Y2Ga3Ge [Pmm2] | r²SCAN+rVV10 (remark: 82% if the elements aren't told apart) | area fraction of the dominant facet family in the Wulff shape 54 %
BiSnO₂Br [I4mm, tetragonal] | HSE06 | calculated Eg 2.26 eV
Sb3Te2 [P-3m1] | r2SCAN | shear modulus 17 GPa | modulus of elasticity in tension 42 GPa
Mn₅Ge [Cmmm, orthorhombic] | r²SCAN+rVV10 | γ (most stable face and termination) 1.47 J m⁻² | work function Φ for the most stable facet and termination 4.23 eV
argutite (germanium dioxide) | r²SCANh | net magnetic moment μ 0.00 Bohr magnetons per atom
La₂Pt₄ZnSi₃ [P4̄m2, tetragonal] | r2SCAN | theoretical density 10.85 g/cm³ | E_compound − E_competing phases -10 meV/atom | cohesive energy 5.74 eV/atom | DOS(EF) 0.49 per eV per atom
Ba2Ti6O13 [C2/m] | r²SCAN+U | formation enthalpy -3.35 eV/atom
Pt₇Ag₃ [Amm2, orthorhombic], chlorine in an interstitial position (Clᵢ) | r2SCAN (remark: with the framework broken) | interstitial chlorine binding energy -3.44 eV
ScZr₃Sb₂ [I4mm, tetragonal] | r2SCAN | net magnetic moment μ 0.00 Bohr magnetons per atom
MgGa₂SnN₄ [I4̄2m, tetragonal], (110)-oriented surface | DD-RSH-CAM, as a correction to r²SCAN+rVV10 (remark: from the mean of two faces 1.2 eV apart) | DD-RSH-CAM electron affinity 3.68 eV | E_vac − E_VBM (DD-RSH-CAM, lowest-energy surface) 6.49 eV
BaGe7N10 [Pc] | r²SCAN+rVV10 | net magnetic moment μ 0.00 Bohr magnetons per atom
Mg₄Pt₂AlSi [P6̄m2, hexagonal] | r2SCAN | atomic volume 17.3 Å^3/atom
Y2Rh2In [P4/mbm] | r2SCAN | shear modulus 33 GPa | modulus of elasticity in tension 90 GPa
CaNiGe3 [I4mm] | r2SCAN | atomic volume 18.0 Å^3/atom
ordered InSb₀.₇₅P₀.₂₅ [I4̄2m, tetragonal] | r²SCAN+rVV10 | formation enthalpy -0.22 eV/atom
Ti₃Zn₃N [Fd3̄m, cubic], (111)-oriented surface | r2SCAN | r²SCAN adsorption energy of H -1.533 eV
FeGaAl [P4/nmm], (001) surface | r2SCAN | surface energy σ 1.18 J m⁻²
Ti3Re2In [P4/mmm] | r2SCAN | theoretical density 10.70 g/cm³ | E_compound − E_competing phases -10 meV/atom | cohesive energy 5.70 eV/atom | DOS(EF) 0.55 per eV per atom
PrBi2O4Cl [P4/mmm] | r2SCAN | energy separation between the CBM and the opposite-spin conduction band edge 0.00 eV | energy separation to the next conduction band at the CBM 2.76 eV | minimum VB1–VB2 splitting over states near the VBM 0.27 eV | minimum eigenvalue of the hole effective-mass tensor 0.79 m_0 | maximum eigenvalue of the hole effective-mass tensor 6.27 m_0 | splitting between the spin-up and spin-down valence band maxima 0.00 eV
PdZnIn [Cmcm], (010) surface | r2SCAN | WF 4.37 eV
Ba₂BiInS₅ [Cmc2₁, orthorhombic] | G0W0 with the Wannier-Mott model (from r²SCAN) (remark: with the binding by the Wannier-Mott model) | G0W0-BSE energy of the first direct exciton 2.98 eV
Ho₈Cr₇O₂₈(NO₄) [I222, orthorhombic] | r²SCAN+U | formation enthalpy -2.67 eV/atom
double perovskite Ba₂ScNbO₆ [Fm3̄m, cubic] | HSE06 | calculated Eg^dir 4.23 eV
ordered Mg₀.₂₅Zn₀.₇₅Te [I4̄2m, tetragonal] | an optimally tuned hybrid (PBE-based) | tuned short-range exact-exchange admixture 35.9 % | spread Ω of the Wannier function used in the optimal tuning 3.33 Å²